Simulation summary

- LiInI₄O₁₂ (P1̄), two-dimensional (2D) nanosheet, number of layers: 2: rVV10 cleavage energy E_cl 0.70 J m-2
- In4GaP5 (I-4): OFR2 calculated largest energy gap near the Fermi level 0.878 eV, calculated HOMO-LUMO gap 0.878 eV [experimental value: Ga0.2In0.8P (alloy, F-43m): band gap 1.54 eV (single crystal, 300 K, direct, absorption)]
- Sr3Au9Ag2 (C2/m), Ga substituting for Au (8-fold site), 1 in 18: PBEsol average DOS within approximately ±0.4 eV of the Fermi level 0.323 states/eV per atom
- Ba₂CaMoO₆(010) surface (C2/m), 8.8 Å thick layer: PBEsol mean nearest-neighbor separation 2.097 Å, slab thickness between the outermost nuclei 8.393 Å, shortest interatomic contact 1.784 Å
- VAlO₃(100) surface (P2₁/m), 19.6 Å thick layer: HSE06 (remark: not the ground state) electron affinity 3.54 eV
- AgP₂F₁₂ (P1̄), two-dimensional (2D) nanosheet, 1-layer slab: vdW-DF3-opt2 (remark: doubtful: the average over energy may be far from the value at the Fermi level itself, and can even change the other way) average DOS within approximately ±0.2 eV of the Fermi level 0.368 states/eV per atom
- SnGe₃ (Cm), Bi substitutional on Ge (Bi_Ge) (site 10 of 12), substituted fraction x = 1/36: r2SCAN energy of substitution 0.84 eV
- SrCa2Te3 (P-3m1): PBEsol calculated E_g^dir 2.398 eV
- C₃NH₅Br (P1̄), two-dimensional (2D) nanosheet, 1-layer slab: rVV10 VBM depth below vacuum 6.84 eV
- CaRuRhC₂(100) surface (I4̄m2), 3.7 Å thick layer: SOGGA (remark: doubtful: it includes the strain energy of another functional's geometry) surface energy 1.52 J m-2
- Zr₂S (P3̄m1): PET-MAD-S 1.6 (machine-learned potential) volume per atom 20.3 Å³ per atom
- BaSrSi(110) surface (F4̄3m), 5.5 Å thick layer: HSE06 calculated E_g^dir 0.656 eV